DFT results

## SrCaTa2O6 [Imm2, #44], ε_biax = -3.6% in the (001) plane, all other strains zero
r2SCAN results
average DOS within approximately ±0.2 eV of the Fermi level: 0.271 states/eV per atom
mean in-plane normal stress in the tension-positive convention: -16.87 GPa

## TiPtSe2Te2 [P-3m1, #164], under an applied pressure of 4 GPa
WC results
average DOS within approximately ±0.2 eV of the Fermi level: 0.593 states/eV per atom
electron spin polarization in an energy window around E_F: 31.26 %
max. atomic spin moment m_s: 0.238 μB

## TaMn2Al [Fm-3m, #225]
WC results
average DOS within approximately ±0.2 eV of the Fermi level: 0.767 states/eV per atom
avg. Fermi velocity v_F: 2.297 10⁵ m/s
electron spin polarization in an energy window around E_F: -92.75 %
max. atomic spin moment m_s: 1.106 μB

## MnFe3 [Pm-3m, #221], (001) plane strained biaxially by +1.5%
r2SCAN results
remark: doubtful
average DOS within approximately ±0.2 eV of the Fermi level: 1.474 states/eV per atom
avg. Fermi velocity v_F: 2.872 10⁵ m/s

## FeCo2PdB4 [Pm, #6]
revPBE results
remark: doubtful
average DOS within approximately ±0.2 eV of the Fermi level: 0.228 states/eV per atom

## LiMgPtSn [F-43m]
LDA results
average DOS within approximately ±0.2 eV of the Fermi level: 0.270 states/eV per atom
avg. Fermi velocity v_F: 9.669 10⁵ m/s

## L12 TiPd3, same cell size and shape as TiZn3
PBEsol results
remark: doubtful
average DOS within approximately ±0.2 eV of the Fermi level: 0.315 states/eV per atom
avg. Fermi velocity v_F: 2.569 10⁵ m/s

## Sn4P3 [R-3m], -0.75% uniaxial strain along [11-20]
PBE results
average DOS within approximately ±0.2 eV of the Fermi level: 0.316 states/eV per atom
E(ε) − E(0): 0.347 meV per atom
longitudinal stress in uniaxial tension (+) or compression (−): -0.597 GPa